{"compound": "rhombohedral Al3Cu3Ni", "space_group": "R3m, #160", "method": "MACE-MPA-0 (machine-learned potential)", "remark": "without LO-TO splitting", "top optical phonon [cm⁻¹]": 332}
{"compound": "tetragonal C2IrLa", "space_group": "P4_1, #76", "method": "PET-OMat-S (machine-learned potential)", "remark": "without LO-TO splitting", "top optical phonon [cm⁻¹]": 1303}